DFT (PBEsol) gives a neutral vacant Pd site (site 4 of 5) in ordered Zr$_{0.25}$Ti$_{0.75}$Pd$_3$ (#123) (calculated in a cell of 32 atoms) (remark: doubtful: the average over energy may be far from the value at the Fermi level itself, and can even change the other way) a mean density of states in a window of roughly ±0.4 eV centred on E$_F$ of 0.807 states/eV per atom.

HSE06 hybrid DFT gives a neutral vacant Zn site in Zr$_2$Cu$_2$Zn (#127) (calculated in a cell of 30 atoms) a mean density of states in a window of roughly ±0.4 eV centred on E$_F$ of 0.692 states/eV per atom.

DFT (PBEsol) gives a neutral vacant Al site (next to 8 Al, 3 Ti and 1 W) in TiWAl$_6$ (#12) (calculated in a cell of 24 atoms) a mean density of states in a window of roughly ±0.4 eV centred on E$_F$ of 0.409 states/eV per atom.

r2SCAN meta-GGA predicts that a neutral Ta-on-Ga antisite in Ta4CuGa (I422) (24-atom cell) has a mean density of states in a window of roughly ±0.4 eV centred on E$_F$ of 0.728 states/eV per atom.

optB88-vdW predicts that Sb at the Te position (site 2 of 4) in TaWS$_2$Te$_2$ (#156) (substitution level 1/12) (remark: doubtful: the average over energy may be far from the value at the Fermi level itself, and can even change the other way) has a mean density of states in a window of roughly ±0.4 eV centred on E$_F$ of 0.497 states/eV per atom.

r2SCAN meta-GGA predicts that Ti$_{11}$PbAu$_4$ (#9) (middle dopant–dopant configuration) has a mean density of states in a window of roughly ±0.4 eV centred on E$_F$ of 1.035 states/eV per atom.

r2SCAN meta-GGA predicts that Zn at the Al position (next to 8 Al and 4 Mg) in MgAl$_2$ (#70) (substitution level 1/16) has a mean density of states in a window of roughly ±0.4 eV centred on E$_F$ of 0.389 states/eV per atom.

DFT (PBEsol) predicts that Nb3Mo5 (Im-3m) has a mean density of states in a window of roughly ±0.4 eV centred on E$_F$ of 0.563 states/eV per atom.